{"compound": "zincblende SiGe", "system": "W_i, an ordered alloy, net spin 1 μB at charge +1 and 0 μB at charge 0", "method": "DD-r2SCAN", "remark": "from an extrapolated curve; such barriers missed their lab check, and real ones can be far lower", "classical hole-capture energy barrier from the crossing of the configuration-coordinate curves, initial charge 0 [eV]": 0.11}
{"compound": "the aqueous cleavage of the Si-O bond of SiF2-O in the ring SiF2O(SiH2O)2 (a cluster model of strained SiO2) by water (helped by H3PO4)", "system": "3 further explicit waters, etchant at 1 mol/L, associative path", "method": "ωB97M-V/SMD//B3LYP-D4", "remark": "this method missed its lab check", "reactant complex (RC) electronic energy relative to infinitely separated reactants [kJ/mol]": -37.8, "Eel(TS1, Si-O formation) − Eel(separated reactants) [kJ/mol]": -19.2, "ΔEel (separated reactants → INT1 adduct) [kJ/mol]": -17.6, "electronic energy of the second transition state (hydrogen transfer) with respect to the isolated reactants [kJ/mol]": -12.8, "electronic energy of the addition intermediate Int2 relative to the separated-reactant asymptote [kJ/mol]": -21.5, "ΔE‡_elec (separated reactants → TS3, Si–O bond rupture with H transfer) [kJ/mol]": -9.5}
{"compound": "wurtzite-structure Al0.75Sc0.25N with 8.33% of its cation sites occupied by La", "system": "(0001) film at +1% biaxial strain, one quasi-random Al32Sc12La4N48 cell, lowest unconstrained path found for polarization reversal in 48 formula units", "method": "r2SCAN", "remark": "not checked against measurements", "polarization reversal barrier [meV per formula unit]": 53.4}
{"compound": "alpha-quartz SiO2", "space_group": "P3221", "system": "C_Si–Na_i pair, charge +1, C1 symmetry, local vibrational mode: the 2nd highest of 5, in a phonon gap", "method": "r2SCAN", "remark": "its lab check passed, but had no case like this", "vibrational frequency in the harmonic approximation [cm⁻¹]": 989, "vibrational frequency in the harmonic approximation with the defect's C labelled as ¹³C rather than ¹²C [cm⁻¹]": 974}
{"compound": "δ-Ni5Ga3", "system": "averaged over orientations, single crystal with fully diffuse surfaces, with the a axis shorter than b", "method": "RPBE + a Boltzmann size-effect model", "remark": "not checked against measurements; its bulk resistivity comes from a calculation that missed its lab check", "resistivity of a 5 nm wide square wire at 295 K [micro-ohm cm]": 43.9, "resistivity of a 10 nm wide square wire at 295 K [micro-ohm cm]": 29.9, "resistivity of a 20 nm wide square wire at 295 K [micro-ohm cm]": 22.9, "resistivity of a 50 nm wide square wire at 295 K [micro-ohm cm]": 18.8}
{"compound": "oxygen interstitial defect in amorphous In-Ga-Zn oxide of metal composition In:Ga:Zn = 4:1:1", "system": "at a site where it rests at charge 0 as a peroxide ion, with O bonded to Ga at 1.94 Å, Zn at 2.11 Å, In at 2.47 Å, and O bonded to In at 2.25 Å, In at 2.29 Å, Fermi level at the conduction band minimum, against ½O2", "method": "HISS", "remark": "a learned potential made the glass; not checked against measurements, and a related check on crystals missed; one site in one model", "energy required to form the defect in charge state 0 [eV]": 1.04, "energy required to form the defect in charge state -2 [eV]": -1.34}
{"compound": "HfSiO4 with an amorphous structure", "system": "reaction Si-O + H2O → Si-OH + H-O of one molecule with one Si-O bond, at one 1.61 Å bond picked as typical, with the attacked Si bonded to 4 O, and the leaving O to 1 Si and 2 Hf at angles of 96° and 159° to the bond", "method": "transition-state theory on r2SCAN+rVV10", "remark": "not checked against measurements; a learned potential made the glass; other bonds change too; the search is unsure in glasses with a metal; rough, as the saddle's unstable mode wasn't resolved; the attacked bond doesn't fully break; no tunnelling or back reaction", "decadic logarithm of the rate in s⁻¹, normalised per bond, with the dissolved molecules in equilibrium with 1 bar of gas at 400 °C": -4.9, "decadic logarithm of the rate in s⁻¹, normalised per bond, with the dissolved molecules in equilibrium with 1 bar of gas at 900 °C": -0.9}
{"compound": "gas-phase dissociation PH2(NEtMe) → PH2 + NEtMe", "method": "CCSD(T)//ωB97X-D3(BJ)", "remark": "not checked against measurements", "bond strength (BDE, 0 K) [eV]": 2.78}
{"compound": "3-hexyne adsorbed on hydroxylated anatase TiO2(001), with 4.7 terminal OH per nm²", "system": "coverage 0.78 per nm², intact", "method": "rev-vdW-DF2//r2SCAN+rVV10", "remark": "not checked against measurements; the real surface's reconstruction is left out", "Ead (negative values indicate attraction to the surface) [eV]": -0.66}
{"compound": "H interstitial in an amorphous In-Ga mixed oxide (In:Ga = 2:1 by moles of metal)", "method": "HSE06 (relaxed in HSE06)", "remark": "a learned potential made the glass; probably too shallow; leaves out levels buried in the valence band", "σ(occupied KS H level) over sites, q = -1 [eV]": 0.16}
{"compound": "N_O in amorphous Ga-Zn oxide (Ga:Zn = 5:1)", "system": "at an O site originally bonded to Ga at 1.83 Å, Ga at 1.86 Å, Ga at 1.93 Å", "method": "HSE06", "remark": "a learned potential made the glass; not checked against measurements, and a related check on crystals missed; a single hole may be bound too weakly; one site in one model", "donor ionization energy (+1/0) [eV]": 1.62, "ε(+1/0) − Ev [eV]": 1.76}
{"compound": "single gas-phase pair of neutral Ru and Au atoms", "system": "lowest electronic state found, the interaction energy over the bare nuclei's repulsion", "method": "scalar-relativistic r2SCAN", "remark": "not checked against measurements", "Coulomb screening function at an internuclear distance of 1.5 Å": 0.000779, "Coulomb screening function at an internuclear distance of 1.6 Å": 0.000511, "Coulomb screening function at an internuclear distance of 1.8 Å": 0.000187, "Coulomb screening function at an internuclear distance of 2 Å": 8.02e-06, "Coulomb screening function at an internuclear distance of 2.2 Å": -7.76e-05, "Coulomb screening function at an internuclear distance of 2.4 Å": -0.000113}
{"compound": "Ag(110) substrate with a pseudomorphic Ir coating", "method": "RPBE", "remark": "the same calculation in r2SCAN+rVV10 missed its lab check on wetting", "formation energy per atom of monolayer 1 relative to the unstrained bulk metal (negative = wetting) [eV]": 2.32, "formation energy of the first monolayer per unit area, from the bulk metal and the bare substrate [J m⁻²]": 2.96, "Eb per atom at 1 ML vs. free atoms (positive = bound) [eV]": 4.21, "E_buried − E_overlayer per film atom, for the first monolayer under the top substrate layer [eV]": -0.65}
{"compound": "glassy InGaZnO4", "system": "In atom (neighbours O at 2.13, 2.17, 2.19, 2.20 and 2.26 Å; H at 1.97 Å; nearest metal Zn at 3.14 Å; 1.97 Å from the defect) at an O vacancy holding one H (charge +1; as H on metal; the missing O was bonded to 3 In and 1 Ga; nearest metals In at 2.1 Å, In at 2.2 Å, Ga at 2.3 Å, In at 2.3 Å and Ga at 3.3 Å)", "method": "LAK ΔSCF on r2SCAN geometries", "remark": "not checked against measurements; a learned potential made the glass; without the cell's charged background, about 0.2 eV higher per unit of positive charge", "EB(In 3d) − ⟨EB(In 3d, defect-free film)⟩ [eV]": 0.09}
{"compound": "a-InGaZnO (In:Ga:Zn = 2:2:1)", "system": "O atom (neighbours Ga at 1.84 Å (which has 4 O), Zn at 1.94 Å (4 O), Ga at 1.97 Å (5 O)), defect-free, quenched sample 2, 1 eV broadening, energy scale calibrated to ZnO's measured peak", "method": "r2SCAN with a full core hole", "remark": "not checked against measurements; a learned potential made the glass", "O K-edge XAS peak cross-section (1st of 3 peaks) [Mb]": 1.17, "absolute height of the 2nd of 3 peaks in the oxygen K-edge absorption spectrum [Mb]": 0.96, "O K-edge absorption cross section at the 3rd of 3 peaks [Mb]": 0.70}
{"compound": "reaction Pt(CH2CHCH2)2(g) + H2(g) → Pt(s) + 2 CH3CHCH2(g)", "method": "RPBE//rev-vdW-DF2", "remark": "this method missed its lab check, putting depositions too far uphill", "electronic energy of reaction [eV]": -1.71, "ΔG at 200 °C with each gas at 1 bar [eV]": -1.84, "ΔG at 300 °C with each gas at 1 bar [eV]": -1.90, "ΔG at 400 °C with each gas at 1 bar [eV]": -1.96}